1. OH-terminated amorphous SiO2 (4.1 OH nm⁻²), reaction O-H* + SiH3(NiPr2) → O-SiH2(NiPr2)* + H2 (SiH3(NiPr2) = (diisopropylamino)silane), 1.45 nm² cell: ωB97M-V//r²SCAN+rVV10 (remark: r2SCAN+rVV10 missed its lab check on barriers; one patch of a glass that a learned potential made; the adsorbed and transition states count from slightly different forms of the surface; the slab has a lower form) activation barrier (from the adsorbed state) 1.67 eV